{"compound": "InGaZnO4", "space_group": "R3m", "method": "mBEEF", "calculated largest spacing between adjacent energy levels near the Fermi level [eV]": 1.940, "calculated energy of the lowest unoccupied state relative to the highest occupied state [eV]": 1.940, "experimental value": "InGaZnO4 (phase not stated): band gap 3.4 eV"}
{"compound": "VMoF6", "space_group": "R-3", "method": "hybrid DFT (HSE06)", "calculated largest spacing between adjacent energy levels near the Fermi level [eV]": 2.507, "calculated energy of the lowest unoccupied state relative to the highest occupied state [eV]": 2.507, "largest local magnetic moment (spin contribution) [Bohr magnetons]": 2.003}
{"compound": "wurtzite CdS", "system": "Sn dopant on a Cd site, 1 in 24", "method": "r²SCAN0", "calculated largest spacing between adjacent energy levels near the Fermi level [eV]": 2.097, "calculated energy of the lowest unoccupied state relative to the highest occupied state [eV]": 2.097, "experimental value": "undoped CdS (wurtzite, P63mc): band gap 2.42 eV (at Γ)"}
{"compound": "ordered Hf0.8Zr0.2S1.2Se0.8", "space_group": "P3m1", "method": "rVV10", "calculated largest spacing between adjacent energy levels near the Fermi level [eV]": 0.577, "calculated energy of the lowest unoccupied state relative to the highest occupied state [eV]": 0.577}